Q: What does HSE06 on r²SCAN geometries give for an O atom (neighbours Ga at 1.86 Å (which has 4 O), Ga at 1.89 Å (3 O), Zn at 2.11 Å (3 O), Zn at 2.11 Å (4 O); 3.13 Å from the defect) at an O vacancy holding one H (charge -1; as H on metal; the missing O was bonded to 3 In and 1 Ga; nearest metals Ga at 1.9 Å, In at 2.6 Å, In at 2.7 Å, In at 3.1 Å and Ga at 3.2 Å) in InGaZnO4 (amorphous, low density, 5.53 g/cm³) (remark: such values missed their lab check; a learned potential made the glass; metals trap two of the electrons, and in HSE06 such forms are almost never as stable as charge +1; includes a lasting rearrangement of the glass)?
A: The ¹⁷O quadrupole coupling constant (C_Q) is 4.08 MHz and the quadrupolar asymmetry parameter ηQ is 0.57.

Task: estimate the HSE06-D3(BJ)//r²SCAN+rVV10 result for the reaction Hf* + 4 Cl* + THF(g) → Hf vacancy + HfCl4(THF)(g) at a top Hf atom (originally bonded to 4 O and 3 Cl) on surface-chlorinated monoclinic HfO2(-111) (Cl coverage: 9.2 atoms/nm²) (periodic surface cell, 1.31 nm² in area) (remark: not checked against measurements; includes the strain of a crowded layer; may include a rearrangement of the surface).
Answer: overall ΔE per removed atom 0.97 eV

Q: What does DD-PBE0 give for self-trapped holes (a peroxide at charge +2) in amorphous In-Zn oxide (In:Zn = 1:3) (Fermi level at the conduction band minimum, against the perfect film) (remark: a learned potential made the glass; not checked against measurements, and a related check on crystals missed)?
A: The standard deviation over sites at the top of the valence band of the formation energy (charge +2) is 0.50 eV.

Q: What does a collision-limit estimate on r²SCAN-D4//PBE0-D3(BJ) give for the gas-phase reaction Zr(allyl)Cl3 → ZrCl3 + allyl (remark: not checked against measurements)?
A: The log10 of an upper bound on the high-pressure rate constant in s⁻¹ at 200 °C is -8.7, the log10 of an upper bound on the high-pressure rate constant in s⁻¹ at 300 °C is -4.0 and the log10 of an upper bound on the high-pressure rate constant in s⁻¹ at 400 °C is -0.6.

Q: What does PBEsol on r²SCAN+rVV10 geometries give for a periodic stack of TiO2 and SiO2 (100) layers sharing one rutile lattice (layer thicknesses of 7 and 1 cation planes, stress-free P2/m structure, axes labeled as in ideal rutile) (remark: not checked against measurements)?
A: The mean Z*aa(O) is -2.89 e, the average Z*bb(O) is -2.85 e and the mean oxygen Born dynamical charge along c is -3.60 e.

Task: estimate the ωB97M-V//ωB97X-D3(BJ) result for gaseous BMe(NMe2)2 (name: bis(dimethylamino)(methyl)borane) (remark: not checked against measurements).
Answer: AIE 7.53 eV

Task: estimate the PBE0-D3(BJ)//ωB97X-D3(BJ) result for dissociative electron attachment to gas-phase Si3Cl8 yielding SiCl3SiClSiCl3⁻ + Cl (parent molecule: octachlorotrisilane) (remark: not checked against measurements).
Answer: 0 K thermochemical limit for the reaction 1.00 eV

Q: What does PBEsol (partly with r²SCAN force constants) + T-matrix and Boltzmann transport give for Cu on C's site in C (Fd-3m) (charge -1, 2 unpaired electrons, no free-carrier scattering) (remark: the same calculation in r2SCAN missed its lab check on dopants that give free carriers; leaves out scattering by the defect's spin or reorientation; rough, as its spin state depends on the k-points)?
A: The concentration of defects at which the phonon thermal conductivity at 300 K falls by 10% is 7.5e+17 cm^-3 and the concentration of defects at which the phonon thermal conductivity at 300 K falls by 50% is 1.3e+19 cm^-3.

Q: What does ωB97M-V without VV10//ωB97X-D3(BJ) give for gaseous Nb(NH2)4 (name: tetraamidoniobium)?
A: The μ_tot is 0.00 D.

Q: What does DFT (r2SCAN) give for Se on O's site in bixbyite In2O3 (Ia-3) (charge 0, atom: O with 4 In at 2.09 to 2.25 Å, 4.3 Å from the defect)?
A: The ground-state Bader charge of O is -1.27 e and the O Bader charge variation ΔQ with respect to the perfect lattice is 0.02 e.

Task: estimate the DFT (r2SCAN) result for the sulfur–titanium complex (S(C)–Ti(Si)) in 4H-SiC (P63mc) (4H host, defect with charge 0 and trigonal C3v symmetry).
Answer: mean separation of the defect's sulfur atom from 3 neighbouring silicon atoms 2.163 Å and total spin magnetic moment 2 μB

Q: What does HSE06-D3(BJ)//r²SCAN+rVV10 give for the etch reaction ZrF4(s) + 3 CH3OH(g) → ZrF(OCH3)3(g) + 3 HF(g) of bulk crystalline ZrF4 (C2/c) (remark: only r2SCAN+rVV10 has a lab check's verdict)?
A: The overall ΔE per removed atom is 3.49 eV.